Simulation summary

## MgCuP (space group Pnma, #62)
r²SCAN+rVV10 results
max(⟨me*⟩, ⟨mh*⟩): 0.37 m₀

## CBTS (space group P3121, #152)
r²SCAN results
max(⟨me*⟩, ⟨mh*⟩): 1.19 m₀

## SrCdZnP2 (space group P21/m)
r²SCAN results
max(⟨me*⟩, ⟨mh*⟩): 0.40 m₀

## TlTaS3 (space group Pnma, #62)
r²SCAN results
max(⟨me*⟩, ⟨mh*⟩): 1.27 m₀

## ZnGaSiAs3 (space group Cm, #8)
r²SCAN+rVV10 results
max(⟨me*⟩, ⟨mh*⟩): 0.27 m₀

## calcium hafnium sulfide (space group Pnma, #62)
r²SCAN+rVV10 results
max(⟨me*⟩, ⟨mh*⟩): 0.79 m₀

## GaPSeS3 (space group P21/c, #14)
r²SCAN+rVV10 results
max(⟨me*⟩, ⟨mh*⟩): 1.37 m₀
heavier-to-lighter carrier mean effective mass ratio: 1.06

## PbS (space group C2/m)
r²SCAN results
max(⟨me*⟩, ⟨mh*⟩): 0.41 m₀